Computed values

An O atom (bonded to 1 In, 1 Ga and 1 Zn; 3.64 Å from the defect) at an O vacancy (charge 0; the missing O was bonded to 2 In and 1 Zn; nearest metals Zn at 1.7 Å, In at 1.9 Å, In at 2.4 Å, Zn at 2.9 Å and Zn at 3.1 Å) in amorphous InGaZnO4 (cooled at 270 K/ps) was studied in HSE06 on r2SCAN geometries (remark: such values missed their lab check; a learned potential made the glass; the sign means little, as η is near 1), where its quadrupole coupling C_Q of ¹⁷O equals 4.96 MHz.